Golden-rule ionisation rates on PBE orbitals with energies corrected to HSE06 gives 10 µm of 3C-GaN, doped to 8e15 cm⁻³ a hole impact-ionization threshold Eth of 4.15 eV. Golden-rule ionisation rates on PBE orbitals with energies corrected to HSE06 gives a 10-µm-thick zinc-blende GaN drift layer with a doping concentration of 7×10¹⁵ cm⁻³ a hole impact-ionization threshold Eth of 4.15 eV. Golden-rule ionisation rates on PBE orbitals with energies corrected to HSE06 gives 20 µm of 3C-AlGaN2, doped to 4e15 cm⁻³ a hole impact-ionization threshold Eth of 5.27 eV. Golden-rule ionisation rates on PBE orbitals with energies corrected to HSE06 predicts that 2H-SiC (thickness 20 µm, doping 2e15 cm⁻³) has a hole impact-ionization threshold Eth of 4.75 eV.